reaction Ru(dmbd)(CO)3(g) + 6 NH3(g) → Ru(s) + 6 HCN(g) + 3 CO(g) + 11 H2(g), dmbd: 2,3-dimethylbutadiene
functional: ωB97M-V with measured sublimation enthalpies
remark: this method missed its lab check
reaction enthalpy at 298 K: 12.80 eV

reaction Ir(cod)Cp(g) + 13 NH3(g) → Ir(s) + 13 HCN(g) + 43/2 H2(g), cod: 1,5-cyclooctadiene
functional: CCSD(T) with measured sublimation enthalpies
reaction enthalpy at 298 K: 21.86 eV

reaction MoO2Br2(g) + H2(g) → Mo(s) + O2(g) + 2 HBr(g)
functional: CCSD(T) with measured sublimation enthalpies
reaction enthalpy at 298 K: 4.58 eV

overall reaction RhH(PF3)4(g) + (9/2)O3(g) → Rh(s) + 4POF3(g) + (9/2)O2(g) + (1/2)H2O(g)
functional: CCSD(T) with measured sublimation enthalpies
reaction enthalpy at 298 K: -18.58 eV

reaction 31 NiCp2(g) + 12 SiHCl3(g) + 167 H2(g) → Ni31Si12(s) + 155 C2H4(g) + 36 HCl(g)
functional: ωB97M(2) with measured sublimation enthalpies and rev-vdW-DF2's formation energy of the solid
remark: the same calculation in ωB97M-V missed its lab check
reaction enthalpy at 298 K: 9.00 eV